Computed values

Q: What does r²SCAN give for NbLuS4 (space group C2/c)?
A: The calculated minimum direct band gap is 0.690 eV.

Task: estimate the EAM (force field) result for TiTaW2Mo4 (space group P4/mmm).
Answer: bulk modulus K 253 GPa